PbTiO3/NaSbO3 heterojunction on a (001) NdGaO3 substrate / a dielectric-dependent hybrid + SOC (remark: this method failed a lab check: barrier for electrons) / conduction band offset of NaSbO3 with respect to PbTiO3: -0.911 eV
In0.4375Ga0.5625As/In0.4375Al0.5Ga0.0625As0.875Sb0.125 on InP(001) / HSE06 + SOC / conduction band offset of In0.4375Al0.5Ga0.0625As0.875Sb0.125 with respect to In0.4375Ga0.5625As: 0.526 eV / valence band offset of In0.4375Ga0.5625As with respect to In0.4375Al0.5Ga0.0625As0.875Sb0.125: 0.0915 eV / theoretical band gap E_g of In0.4375Ga0.5625As: 0.627 eV / theoretical band gap E_g of In0.4375Al0.5Ga0.0625As0.875Sb0.125: 1.25 eV
InAs/In0.125Al0.375Ga0.5As0.1875Sb0.8125 on InP(001) / HSE06 + SOC / conduction band offset of In0.125Al0.375Ga0.5As0.1875Sb0.8125 with respect to InAs: 1.14 eV / valence band offset of InAs with respect to In0.125Al0.375Ga0.5As0.1875Sb0.8125: -0.448 eV / theoretical band gap E_g of InAs: 0.319 eV / theoretical band gap E_g of In0.125Al0.375Ga0.5As0.1875Sb0.8125: 1.01 eV
NaSbO3/PbTiO3 heterojunction on a (001) LaGaO3 substrate / a dielectric-dependent hybrid + SOC (remark: this method failed a lab check: barrier for electrons) / conduction band offset of PbTiO3 with respect to NaSbO3: 0.968 eV